First-principles data

1. OH-terminated amorphous HfO2 (6.7 OH nm⁻²), reaction O-H* + AlMe2(OiPr) → O-AlMe2* + iPrOH (AlMe2(OiPr) = isopropoxodimethylaluminium), supercell area of 1.19 nm²: ωB97M-V//r²SCAN+rVV10 (remark: r2SCAN+rVV10 missed its lab check on barriers; one patch of a glass that a learned potential made) ΔE‡ relative to the separated reactants -2.17 eV
2. monoclinic InGaZnO4 in P2/m, interstitial F, cation-ordered structure, total magnetic moment 1 μB for q = 0 and 0 μB for q = -1: HISS (remark: such values missed their lab check) classical (Franck-Condon) emission energy for radiative electron capture at charge 0 0.56 eV, vertical photoionisation energy for hole release from charge state 0 3.48 eV
3. decomposition of surface-bound BHOH to surface-bound BOH and hydrogen adatom on Mo(110): harmonic transition-state theory on RPBE//rev-vdW-DF2 lg(k_fwd/s⁻¹) at 200 °C 12.4, lg(k_fwd/s⁻¹) at 300 °C 12.5, lg(k_fwd/s⁻¹) at 400 °C 12.7, log10 k_b (s⁻¹ per site, unit coverages) at 300 °C 10.3
4. isolated iron atom on a free-standing hexagonal BN monolayer with a quadruple vacancy, formed by removing one N atom and the three atoms bonded to it, at the transition state for crossing the sheet: r²SCAN+rVV10 distance from the sheet's mid-plane 0.08 angstrom, Fe Bader charge 1.33 e, Hirshfeld atomic spin moment, Fe 2.80 Bohr magnetons, spin moment of the whole cell (N↑ − N↓) 4 Bohr magnetons, nearest-neighbour Fe–N distance 1.75 angstrom, nearest-neighbour Fe–B distance 2.29 angstrom